1. ZnAg₄Mg₂Ba (space group R-3m), (11-20) slab, 9.2 Å thick film: r2SCAN (remark: doubtful) density of states N(E) averaged over approximately E_F ± 0.2 eV 0.441 states/eV per atom
2. VW5Mo6 (space group Immm), (001) surface, 19.9 Å film: PBEsol (remark: doubtful) density of states N(E) averaged over approximately E_F ± 0.2 eV 0.620 states/eV per atom
3. CuAgCo₂ (space group R3m), (11-20) slab, 6.5 Å thick film: PBEsol density of states N(E) averaged over approximately E_F ± 0.2 eV 0.771 states/eV per atom, spin polarization near the Fermi level -62.51 %, largest on-site spin moment 1.885 μ_B
4. MgY3Pd2CuAl2 (space group Amm2): rMS-RPBEl density of states N(E) averaged over approximately E_F ± 0.2 eV 0.606 states/eV per atom
5. Al₃NiCoIr (space group Amm2), (010) slab, 6.2 Å thick film: r2SCAN density of states N(E) averaged over approximately E_F ± 0.2 eV 0.382 states/eV per atom, spin polarization near the Fermi level -14.45 %, largest on-site spin moment 1.465 μ_B
6. AlB₂ (space group P6/mmm), (11-20) slab, 6.0 Å thick film: r2SCAN density of states N(E) averaged over approximately E_F ± 0.2 eV 0.226 states/eV per atom
7. CrB-type MnB, (001) slab, 13.2 Å thick film: r2SCAN density of states N(E) averaged over approximately E_F ± 0.2 eV 0.346 states/eV per atom, spin polarization near the Fermi level 0.33 %, largest on-site spin moment 3.112 μ_B
8. ordered Hf₀.₅Zr₀.₅Si (space group P4/mmm): optB88-vdW density of states N(E) averaged over approximately E_F ± 0.2 eV 0.243 states/eV per atom, Fermi-surface average of v_F 3.868 10⁵ m/s
9. In₃Se (space group R-3m): r2SCAN density of states N(E) averaged over approximately E_F ± 0.2 eV 0.361 states/eV per atom, Fermi-surface average of v_F 8.935 10⁵ m/s
10. Co₂Mn₃ (space group C2/m), (110) slab, 8.8 Å thick film: LDA (remark: doubtful) density of states N(E) averaged over approximately E_F ± 0.2 eV 1.657 states/eV per atom
11. FeVTa₆ (space group I4/mmm), (100) slab, 8.9 Å thick film: HSE06 density of states N(E) averaged over approximately E_F ± 0.2 eV 0.680 states/eV per atom
12. Mo₂Nb (space group I4/mmm), (110) slab, 13.4 Å thick film: MVS density of states N(E) averaged over approximately E_F ± 0.2 eV 0.639 states/eV per atom